With r2SCAN+rVV10, we obtain for Pb1 Se2 (Pa-3, no. 205) a ΔHf of -0.4 eV atom⁻¹.